First-principles data

We ran r2SCAN with spin–orbit coupling on Nd2O2Te (neodymium oxytelluride) (space group I4/mmm, No. 139) and found that its ratio of electrical conductivity to relaxation time at 900 K without doping is 0.00022 ×10¹⁸ per Ω m s. When CuSi2P3 (space group Imm2, No. 44) is calculated with HSE06 with spin–orbit coupling, the ratio of electrical conductivity to relaxation time at 300 K without doping is 0.015 ×10¹⁸ per Ω m s, the ratio of electrical conductivity to relaxation time at 600 K without doping is 0.55 ×10¹⁸ per Ω m s and the ratio of electrical conductivity to relaxation time at 900 K without doping is 2.4 ×10¹⁸ per Ω m s. We ran HSE06 with spin–orbit coupling on La3BiTe3 (lanthanum bismuth telluride) (space group R-3, No. 148) and found that its intrinsic σ/τ along the a axis at 300 K is 0.00015 ×10¹⁸ per Ω m s, its intrinsic σ/τ along the a axis at 600 K is 0.048 ×10¹⁸ per Ω m s, its intrinsic σ/τ along the a axis at 900 K is 0.40 ×10¹⁸ per Ω m s, its intrinsic σ/τ along c at 300 K is 9.3e-05 ×10¹⁸ per Ω m s, its intrinsic σ/τ along c at 600 K is 0.033 ×10¹⁸ per Ω m s and its intrinsic σ/τ along c at 900 K is 0.30 ×10¹⁸ per Ω m s. When Y6NiBr10 (yttrium nickel bromide) (space group P-1, No. 2) is calculated with r2SCAN with spin–orbit coupling (remark: The undoped crystal's own electrons and holes change the coefficient by 10 μV/K or more up to 10¹⁹ per cm³ at 600 K and up to 10²⁰ at 900 K, and the second set's often at heavier doping and lower temperature too. Those values, of which some even have their sign reversed, hang on the gap, and on giving electrons and holes the same relaxation time. r2SCAN usually makes a gap too narrow. HSE06 gives these bands a gap of 0.86 eV), the undoped electrical conductivity normalised by relaxation time τ (third principal axis, 300 K) is 2.6e-05 ×10¹⁸ per Ω m s, the undoped electrical conductivity normalised by relaxation time τ (third principal axis, 600 K) is 0.020 ×10¹⁸ per Ω m s and the undoped electrical conductivity normalised by relaxation time τ (third principal axis, 900 K) is 0.22 ×10¹⁸ per Ω m s. When Er2Mo2C3 (erbium molybdenum carbide) (space group C2/m, No. 12) is calculated with r2SCAN with spin–orbit coupling (remark: The undoped crystal's own electrons and holes change the coefficient by 10 μV/K or more up to 10²¹ per cm³ at 300 K, up to 10²¹ at 600 K and up to 10²¹ at 900 K, and the second set's often at heavier doping and lower temperature too. Those values, of which some even have their sign reversed, hang on the overlap, and on giving electrons and holes the same relaxation time. r2SCAN can close a real gap), the ratio of electrical conductivity to relaxation time at 300 K without doping is 170 ×10¹⁸ per Ω m s, the ratio of electrical conductivity to relaxation time at 600 K without doping is 180 ×10¹⁸ per Ω m s and the ratio of electrical conductivity to relaxation time at 900 K without doping is 180 ×10¹⁸ per Ω m s. We ran r2SCAN with spin–orbit coupling on SrZnHf2N4 (strontium zinc hafnium nitride) (space group Cmcm, No. 63) (remark: The undoped crystal's own electrons and holes change the coefficient by 10 μV/K or more up to 10¹⁸ per cm³ at 900 K, and the second set's often at heavier doping and lower temperature too. Those values hang on the gap, and on giving electrons and holes the same relaxation time. r2SCAN usually makes a gap too narrow. HSE06 gives these bands a gap of 1.57 eV) and found that its intrinsic σ/τ along the a axis at 600 K is 0.00065 ×10¹⁸ per Ω m s, its intrinsic σ/τ along the a axis at 900 K is 0.034 ×10¹⁸ per Ω m s, its σ_bb/τ at zero doping and T = 600 K is 0.00021 ×10¹⁸ per Ω m s, its σ_bb/τ at zero doping and T = 900 K is 0.011 ×10¹⁸ per Ω m s, its intrinsic σ/τ along c at 600 K is 0.00022 ×10¹⁸ per Ω m s and its intrinsic σ/τ along c at 900 K is 0.011 ×10¹⁸ per Ω m s. We ran HSE06 with spin–orbit coupling on GeSeS (space group Pmm2, No. 25) and found that its ratio of electrical conductivity to relaxation time at 600 K without doping is 0.0011 ×10¹⁸ per Ω m s and its ratio of electrical conductivity to relaxation time at 900 K without doping is 0.038 ×10¹⁸ per Ω m s. We ran r2SCAN with spin–orbit coupling on Zn2TeS (space group P-4m2, No. 115) and found that its intrinsic σ/τ along the a axis at 600 K is 1.9e-05 ×10¹⁸ per Ω m s, its intrinsic σ/τ along the a axis at 900 K is 0.0020 ×10¹⁸ per Ω m s, its intrinsic σ/τ along c at 600 K is 1.8e-05 ×10¹⁸ per Ω m s and its intrinsic σ/τ along c at 900 K is 0.0018 ×10¹⁸ per Ω m s. We ran HSE06 with spin–orbit coupling on YScO2Te (space group P21/m) and found that its relaxation-time-normalized electrical conductivity of the undoped crystal along its most conductive axis at 900 K is 8.8e-05 ×10¹⁸ per Ω m s, its second-largest eigenvalue of the σ/τ tensor at zero doping and 900 K is 4.1e-05 ×10¹⁸ per Ω m s and its undoped electrical conductivity normalised by relaxation time τ (third principal axis, 900 K) is 1.7e-05 ×10¹⁸ per Ω m s. When CdZnTe2 (cadmium zinc telluride) (space group Cm, No. 8) is calculated with HSE06 with spin–orbit coupling, the ratio of electrical conductivity to relaxation time at 900 K without doping is 0.00021 ×10¹⁸ per Ω m s. When SrSnS2 (space group Cm) is calculated with HSE06 with spin–orbit coupling, the relaxation-time-normalized electrical conductivity of the undoped crystal along its most conductive axis at 600 K is 0.0026 ×10¹⁸ per Ω m s, the relaxation-time-normalized electrical conductivity of the undoped crystal along its most conductive axis at 900 K is 0.067 ×10¹⁸ per Ω m s, the second-largest eigenvalue of the σ/τ tensor at zero doping and 600 K is 0.0015 ×10¹⁸ per Ω m s, the second-largest eigenvalue of the σ/τ tensor at zero doping and 900 K is 0.037 ×10¹⁸ per Ω m s, the undoped electrical conductivity normalised by relaxation time τ (third principal axis, 600 K) is 0.00083 ×10¹⁸ per Ω m s and the undoped electrical conductivity normalised by relaxation time τ (third principal axis, 900 K) is 0.020 ×10¹⁸ per Ω m s. We ran HSE06 with spin–orbit coupling on Ba2Ca2BiAsO (space group I4mm, No. 107) and found that its intrinsic σ/τ along the a axis at 300 K is 0.00086 ×10¹⁸ per Ω m s, its intrinsic σ/τ along the a axis at 600 K is 0.10 ×10¹⁸ per Ω m s, its intrinsic σ/τ along the a axis at 900 K is 0.64 ×10¹⁸ per Ω m s, its intrinsic σ/τ along c at 300 K is 6.4e-05 ×10¹⁸ per Ω m s, its intrinsic σ/τ along c at 600 K is 0.0073 ×10¹⁸ per Ω m s and its intrinsic σ/τ along c at 900 K is 0.039 ×10¹⁸ per Ω m s. When Pb6S5 (lead sulfide) (space group C2/m, No. 12) is calculated with r2SCAN with spin–orbit coupling (remark: The undoped crystal's own electrons and holes change the coefficient by 10 μV/K or more up to 10²⁰ per cm³ at 300 K, up to 10²⁰ at 600 K and up to 10²¹ at 900 K, and the second set's often at heavier doping and lower temperature too. Those values, of which some even have their sign reversed, hang on the overlap, and on giving electrons and holes the same relaxation time. r2SCAN can close a real gap. HSE06 gives these bands no gap), the undoped electrical conductivity normalised by relaxation time τ (third principal axis, 300 K) is 24 ×10¹⁸ per Ω m s, the undoped electrical conductivity normalised by relaxation time τ (third principal axis, 600 K) is 31 ×10¹⁸ per Ω m s and the undoped electrical conductivity normalised by relaxation time τ (third principal axis, 900 K) is 38 ×10¹⁸ per Ω m s. We ran HSE06 with spin–orbit coupling on the Yb-Mg-Ga compound YbMgGa4 (space group P-6m2, No. 187) and found that its ratio of electrical conductivity to relaxation time at 300 K without doping is 290 ×10¹⁸ per Ω m s, its ratio of electrical conductivity to relaxation time at 600 K without doping is 290 ×10¹⁸ per Ω m s and its ratio of electrical conductivity to relaxation time at 900 K without doping is 290 ×10¹⁸ per Ω m s. When Be2Si2As3P (space group C2, No. 5) is calculated with HSE06 with spin–orbit coupling, the relaxation-time-normalized electrical conductivity of the undoped crystal along its most conductive axis at 900 K is 0.00064 ×10¹⁸ per Ω m s, the second-largest eigenvalue of the σ/τ tensor at zero doping and 900 K is 0.00052 ×10¹⁸ per Ω m s and the undoped electrical conductivity normalised by relaxation time τ (third principal axis, 900 K) is 0.00051 ×10¹⁸ per Ω m s. When AuSbTe (space group C2/c, No. 15) is calculated with HSE06 with spin–orbit coupling, the undoped electrical conductivity normalised by relaxation time τ (third principal axis, 300 K) is 0.0024 ×10¹⁸ per Ω m s, the undoped electrical conductivity normalised by relaxation time τ (third principal axis, 600 K) is 0.31 ×10¹⁸ per Ω m s and the undoped electrical conductivity normalised by relaxation time τ (third principal axis, 900 K) is 1.9 ×10¹⁸ per Ω m s.